| compound | system | functional | remark | quadrupole interaction constant C_Q of the ⁷¹Ga nucleus [MHz] | asymmetry η$_Q$ of the quadrupole coupling tensor |
|---|---|---|---|---|---|
| amorphous indium-gallium oxide (1:5 In:Ga) | Ga atom (bonded to 4 O; 3.94 Å from the defect) at interstitial H (charge +1; as a hydroxyl; nearest metals Ga at 2.5 Å, Ga at 2.6 Å, In at 2.7 Å, Ga at 3.2 Å and Ga at 3.4 Å) | r2SCAN meta-GGA | such values missed their lab check; a learned potential made the glass; includes a lasting rearrangement of the glass | 25.5 | 0.24 |